{"compound": "monoclinic Br4InKRb2", "space_group": "P2/m, #10", "method": "r2SCAN+rVV10+SOC", "E_form [eV per atom]": -1.80}
{"compound": "hexagonal Al3Nb2Ni", "space_group": "P63/mmc, #194", "method": "OFR2", "calculated E_gap [eV]": 0.00}
{"compound": "Sr2Ca2Mg2As3P", "space_group": "Cm", "method": "HSE06 hybrid DFT", "E_form [eV per atom]": -1.22}
{"compound": "davemaoite (CaO3Si)", "space_group": "Pm-3m, #221", "system": "-1% axial strain in the [001] direction", "method": "DFT-LDA", "strain energy [meV/atom]": 0.896, "uniaxial stress σ (positive in tension) [GPa]": -3.286}
{"compound": "La4PdPtSi6", "space_group": "C2", "method": "HSE06 hybrid DFT", "calculated E_gap [eV]": 0.00}
{"compound": "rhombohedral Al6AuBa2Cu", "space_group": "R-3m, #166", "method": "DFT (PBEsol)", "mean atomic volume [Å3/atom]": 22.9}
{"compound": "Mg2Cd3S2Te3", "space_group": "Imm2", "method": "r2SCAN meta-GGA", "electron band mass [m0]": 0.17}
{"compound": "trigonal CoO2Pb2Se2Zn", "space_group": "P3m1, #156", "method": "DFT (PBEsol)", "remark": "not the ground state; without LO-TO splitting", "highest Γ-point phonon frequency [cm^-1]": 551}
{"compound": "tetragonal PdPtZr4", "space_group": "P4/mmm, #123", "method": "HSE06 hybrid DFT", "average DOS within approximately ±0.2 eV of the Fermi level [states/eV per atom]": 0.454, "Voigt–Reuss–Hill shear modulus [GPa]": 55.19, "Hill Young's modulus EH [GPa]": 146.0, "single-crystal elastic constant C11 [GPa]": 228.0, "single-crystal elastic constant C12 [GPa]": 98.27, "single-crystal elastic constant C13 [GPa]": 110.2}
{"compound": "tetragonal ordered Cs0.5Rb0.5LiS", "space_group": "P4mm, #99", "method": "DFT (PBEsol)", "electron band mass [m0]": 0.32}
{"compound": "monoclinic MgPbSe4SnZn", "space_group": "P2/m, #10", "system": "in the MgZnPbSnS4 lattice", "method": "r2SCAN meta-GGA", "average nearest-neighbor distance ⟨dNN⟩ [Å]": 2.690, "average distance from the Se site to its 6 nearest neighbors [Å]": 2.774}
{"compound": "tetragonal ordered Mg0.5Cd0.25Hg0.25Se", "space_group": "I-4, #82", "method": "DFT (PBEsol)", "minimum optical phonon frequency ω_min at the Γ point (imaginary modes negative) [cm^-1]": 37.07}
{"compound": "trigonal Cd3S2Se4Zn3", "space_group": "P3m1, #156", "system": "ε = +1.6% along [1-100], all other strain components zero", "method": "HSE06 hybrid DFT", "calculated minimum direct band gap [eV]": 1.731, "strain energy [meV/atom]": 1.663, "uniaxial stress σ (positive in tension) [GPa]": 1.324}
{"compound": "monoclinic Na2O4SbY", "space_group": "P2/m, #10", "method": "r2SCAN+D3(BJ)", "E_form [eV per atom]": -2.22}
{"compound": "Ir2Cu2Pt", "space_group": "C2/m", "method": "DFT (PBEsol)", "remark": "doubtful: it relaxed to a cell whose proportions differ from the given one's by over 8%; without LO-TO splitting", "highest Γ-point phonon frequency [cm^-1]": 247}
{"compound": "Ta2WO8", "space_group": "Cm", "method": "r2SCAN meta-GGA", "mean atomic volume [Å3/atom]": 13.8}